{"formula": "clean (0001) facet of Ru", "case": "tetrakis(dimethylamido)hafnium adsorbed on a full inhibitor layer of butyl(dimethylamino)dimethylsilane (bound by SiMe2(nBu)(NMe2) → SiC8H20N* + ½ H2; 1.9 per nm²), less one molecule per cell,, 1.57 nm² supercell, gas pressure 10 Pa", "xc": "transition-state theory on rev-vdW-DF2//r2SCAN+rVV10", "remark": "not checked against measurements; the inhibitors move aside, over an unknown barrier; with estimated vibrations", "log10 θeq of the intact molecule at 250 °C, neglecting reactions": -1.7}